When the reaction Si-O + NH3 → Si-NH2 + H-O of one molecule with one Si-O bond in ZrSiO<sub>4</sub> in the amorphous state (one typical bond, r(Si–O) = 1.68 Å, CN(attacked Si) = 4 O, CN(leaving O) = 2 Si + 1 Zr, θ at O = 87°, 123° relative to the bond) is calculated with transition-state theory on r²SCAN+rVV10 (remark: not checked against measurements; a learned potential made the glass; other bonds change too; may be several orders of magnitude too high; the search is unsure in glasses with a metal; the highest of 3 saddles; rough, as the saddle's unstable mode wasn't resolved; a higher saddle may lie on the way; no tunnelling or back reaction), the log10 of the rate per bond in s⁻¹ (in equilibrium with the gas at 1 bar, 25 °C) is -35.0.

We ran transition-state theory on r²SCAN+rVV10 on the reaction Si-O + NH3 → Si-NH2 + H-O of one molecule with one Si-O bond in densified non-crystalline SiO<sub>2</sub> (for one representative 1.62 Å Si–O bond, attacked Si coordinated by 4 O, leaving O by 2 Si, Si–O–Si angle 137°) (remark: not checked against measurements; the glass is a bond-switching model; other bonds change too; the attacked bond doesn't fully break; no tunnelling or back reaction) and found that its log10 of the rate per bond in s⁻¹ (in equilibrium with the gas at 1 bar, 400 °C) is -12.7 and its log10 of the rate per bond in s⁻¹ (in equilibrium with the gas at 1 bar, 900 °C) is -5.2.

When the reaction Si-O + HF → Si-F + H-O of one molecule with one Si-O bond in CaMgSi<sub>2</sub>O<sub>6</sub> in the amorphous state (for one representative 1.65 Å Si–O bond, attacked Si coordinated by 4 O, leaving O by 2 Si, Si–O–Si angle 121°) is calculated with transition-state theory on r²SCAN+rVV10 (remark: not checked against measurements; a learned potential made the glass; other bonds change too; may be several orders of magnitude too high; the search is unsure in glasses with a metal; rough, as the saddle's unstable mode wasn't resolved; no tunnelling or back reaction), the log10 of the rate per bond in s⁻¹ (in equilibrium with the gas at 1 bar, 25 °C) is -18.5.

We ran transition-state theory on r²SCAN+rVV10 on the reaction Al-O + H2 → Al-H + H-O of one molecule with one Al-O bond in LaAlO<sub>3</sub> in the amorphous state (one typical bond, r(Al–O) = 1.76 Å, CN(attacked Al) = 4 O, CN(leaving O) = 2 Al + 1 La, θ at O = 113°, 125° relative to the bond) (remark: not checked against measurements; a learned potential made the glass; other bonds change too; may be several orders of magnitude too high; the search is unsure in glasses with a metal; the attacked bond doesn't fully break; no tunnelling or back reaction) and found that its log10 of the rate per bond in s⁻¹ (in equilibrium with the gas at 1 bar, 25 °C) is -32.0.